DFT results

Q: What does r2SCAN meta-GGA give for the Mössbauer signal from 119Sn nuclei in SnPd6Zr (P4/mmm)?
A: The isomer shift at Sn nuclei (CaSnO3 or SnO2 standard) is 1.72 mm/s, the QS(Sn) is -0.07 mm/s, the tin electric field gradient (Vzz) is 0.88 ×10²¹ V/m² and the Sn quadrupolar asymmetry parameter ηQ is 0.00.

Task: estimate the r2SCAN meta-GGA result for D019 Ir3Mo.
Answer: average volume of molybdenum atoms by Bader partitioning 11.6 Å³ and average volume of iridium atoms by Bader partitioning 15.3 Å³

Task: estimate the r2SCAN meta-GGA result for Ni3Mg2Sc3 (P6_3/mcm).
Answer: volume per atom 17 Å^3/atom

Task: estimate the r2SCAN meta-GGA result for Ba2CdAl7 (P-4m2).
Answer: PDOS(EF) of barium 5d orbitals per eV per atom of Ba 0.27, PDOS(EF) of cadmium 4d orbitals per eV per atom of Cd 0.012 and PDOS(EF) of aluminum 3p orbitals per eV per atom of Al 0.21